Simulation summary

| Compound | Symmetry | Method | Remark | Bulk modulus [GPa] |
|---|---|---|---|---|
| Cu2SnGeAs4 | I-4 | DFT (PBEsol) | - | 73 |
| Mn2Bi | P4/nmm | r2SCAN meta-GGA | not the ground state; doubtful | 51 |
| Ca3SbBrCl2 | P4/mmm | DFT (PBEsol) | - | 34 |
| MgTaCu4 | F-43m | EAM (force field) | - | 101 |